Computed values

When S (elemental sulfur) in I4/mmm, #139 is calculated with vdW-DF3-opt2, the bulk modulus is 29 GPa. In experiments on S (orthorhombic, Fddd), the bulk modulus is 7.7 GPa.
We ran PBEsol on Ti6C3S2 in C2/m, #12 and found that its density of states within about 0.4 eV of the Fermi level is 0.499 states/eV per atom.
When Pb5SnS3Te3 in P3m1, #156 (-1.2% [0001] uniaxial strain) is calculated with B3LYP, the calculated band gap is 1.16 eV.
When plattnerite (plumbic oxide) ((001)-plane biaxial strain: +3%) is calculated with WC, the energy relative to the unstrained cell is 11.54 meV/atom and the mean in-plane stress, positive in tension is 4.293 GPa.
When LuCu6Se8 in Fm-3m, #225 is calculated with r2SCAN, the bulk modulus is 59 GPa.
When PdAu5Cu4 in Cmmm, #65 is calculated with HSEsol, the volume is 14.5 Å³ per atom.
We ran r2SCAN on RuGaH6 in R-3, #148 and found that its volume is 8.0 Å³ per atom.
When Pd4Ag in R-3m, #166 (+2% [11-20] uniaxial strain) is calculated with r2SCAN, the energy relative to the unstrained cell is 2.461 meV/atom and the uniaxial stress, positive in tension is 2.095 GPa.
When HfSn2SSe5 in P3m1, #156 is calculated with rev-vdW-DF2 (remark: doubtful: two programs disagree under rev-vdW-DF2), the hole mass (harmonic mean over directions) is 0.654 m_e.
We ran MACE-MPA-0 (machine-learned potential) on Ti2MnFeCu2Al2 in P-4m2, #115 and found that its shear modulus (Hill average) is 60.69 GPa, its Young's modulus (Hill average) is 156.6 GPa, its elastic constant C11 is 226.8 GPa, its elastic constant C12 is 51.43 GPa, its elastic constant C13 is 98.75 GPa and its elastic constant C33 is 167.4 GPa.
When GeO2 (germanium(IV) oxide) in Pbca, #61 is calculated with HSE06, the calculated smallest direct gap is 4.080 eV. Experiment gives GeO2 (rutile, P42/mnm) a band gap of 4.68 eV.
We ran PET-MAD-S 1.6 (machine-learned potential) on TiZr2Cu in P4mm, #99 and found that its formation energy is -0.04 eV per atom.